First-principles data

Calculations on Eu2SeTe [R-3m] (+0.8% biaxial strain in the (0001) plane) with DFT-PBE yield a cell length a of 4.486 Å, a c of 21.77 Å, a theoretical density of 6.703 g cm⁻³, a mean distance to the closest neighbouring atom of 3.128 Å, a minimum first-shell distance around Te of 3.235 Å and a maximum first-shell bond length around tellurium of 3.235 Å. With DFT (r2SCAN), we obtain for YRu2P2 [I4/mmm] (uniaxial [001] strain of +2%) an average volume per atom of 16 A^3/atom.